DFT results

ZnAl2Se4 (I-4) | r2SCAN (remark: signs depend on the cell's orientation) | r41: -2.07 pm/V | r63: -1.92 pm/V | r51: 0.24 pm/V | r13: 0.15 pm/V
NaErSe2 (R-3m) | HSE06 | ion-clamped dielectric constant: 5.28 | refractive index n: 2.30 | birefringence Δn: 0.271 | sub-bandgap reflectance: 0.155 | electronic contribution to the polarizability: 14.0 Å³ per formula unit
NbTe4 (P4/mcc) | HSE06+SOC | S (undoped, τ ∝ 1/DOS, 300 K): 1 μV/K | S (undoped, τ ∝ 1/DOS, 600 K): 0 μV/K | S (undoped, τ ∝ 1/DOS, 900 K): 0 μV/K
LiBaAs (P-6m2) | r2SCAN+rVV10 and r2SCAN | Fröhlich coupling constant α for electrons: 0.879 | electron polaron binding energy: 19 meV | e⁻ polaron eff. mass: 0.24 m0 | Fröhlich polaron coupling constant for holes: 1.09 | polaron binding energy for holes: 23 meV | polaronic hole mass: 0.33 m0